Computed values

r²SCAN gives tetragonal PdV<sub>5</sub> [P4/mmm] (ε<sub>biax</sub> = -0.8% in the (001) plane) a theoretical band gap of 0.0 eV. HSEsol gives α-molybdenum monoboride (+3% strain along [001], no Poisson relaxation) a theoretical band gap of 0.0 eV. In experiments on unstrained MoB (α, I41/amd), the band gap is 0 eV (metallic, no gap). PBEsol gives MoCo2Al [Fm-3m] (spins up-down-up-down) a theoretical band gap of 0.0 eV. TASK predicts that rhombohedral AlCr<sub>2</sub>ScO<sub>6</sub> [R3] has a theoretical band gap of 2.0 eV. N12 gives Fe4ZnGa [C2/m] (spins parallel) a theoretical band gap of 0.0 eV. LDA predicts that orthorhombic Ga<sub>4</sub>ZnMgO<sub>8</sub> [Amm2] (in the unit cell of MgZnAl<sub>4</sub>O<sub>8</sub>) has a theoretical band gap of 3.0 eV. Experimentally, unstrained Zn0.5Mg0.5Ga2O4 (alloy, spinel, Fd-3m) has an optical gap of 4.75 eV (single crystal, optical absorption). HSE06 gives rhombohedral Ni<sub>9</sub>TiZrY [R3m] a theoretical band gap of 0.0 eV. vdW-DF2 gives CS2 [P42/mnm] a theoretical band gap of 2.7 eV.